zinc-blende InP [F-43m], interstitial P, charge 0, spin 1/2, about Cs symmetry, nucleus: P with 1 P at 2.13 Å and 3 In at 2.45 to 2.94 Å, part of the defect and with the most spin; PBEsol on HSE06 geometries; spin density integrated over the atom's Voronoi cell: 0.492 electrons
diamond cubic elemental silicon, vanadium at an interstitial site, charge 0, spin 5/2, about Td symmetry, nucleus: Si with 4 Si at 2.36 Å, 6.09 Å from the atom with the most spin, mean of 24 alike; PBEsol on HSE06 geometries (remark: the ground state is unsure); spin density integrated over the atom's Voronoi cell: 0.013 electrons